r²SCAN predicts that a Sc–N defect pair (Sc_Al–N_i) in aluminum nitride (charge -1) (remark: such values missed their lab check) has an initial-state N 1s BE shift vs. pristine bulk (one atom, 1.0 Å from defect center) of -0.72 eV, an initial-state N 1s BE shift vs. pristine bulk (one atom, 1.5 Å from defect center) of -0.72 eV, a N 1s binding energy shift from the defect-free crystal in the initial-state approximation, for one atom 2.4 Å from the defect centre (lower value of 2 site types at this distance) of -1.06 eV, a N 1s BE shift vs. defect-free bulk in the initial-state approximation (single atom 2.4 Å from the defect centre, higher-valued of 2 environments at this distance) of -0.92 eV, an initial-state N 1s BE shift vs. pristine bulk (one atom, 2.9 Å from defect center) of -1.06 eV and a N 1s binding energy shift from the defect-free crystal in the initial-state approximation, for one atom 3.1 Å from the defect centre (lower value of 2 site types at this distance) of -0.87 eV.
r²SCAN gives a C–O defect pair (C_B–O_N) in hexagonal boron nitride (at the measured lattice, charge 0) (remark: such values missed their lab check) a N 1s binding-energy shift from the defect-free crystal in the initial-state approximation (average of 2 atoms 2.0 Å from the defect center) of 0.78 eV, a N 1s binding-energy shift from the defect-free crystal in the initial-state approximation (average of 2 atoms 2.5 Å from the defect center) of 0.28 eV and a N 1s binding-energy shift from the defect-free crystal in the initial-state approximation (average of 2 atoms 3.1 Å from the defect center) of -0.03 eV.
r²SCAN predicts that B on Si's site next to C on N's site in Si2N2O (space group Cmc21) (charge 0) (remark: such values missed their lab check) has an initial-state N 1s BE shift vs. pristine bulk (one atom, 3.7 Å from defect center) of 0.12 eV and an initial-state N 1s BE shift vs. pristine bulk (one atom, 3.9 Å from defect center) of -0.28 eV.
r²SCAN predicts that Ge on Ga's site next to Sc on Ga's site in wurtzite GaN (space group P63mc) (charge +1) (remark: such values missed their lab check) has a N 1s BE shift vs. defect-free bulk in the initial-state approximation (single atom 3.5 Å from the defect centre, higher-valued of 2 environments at this distance) of 0.48 eV.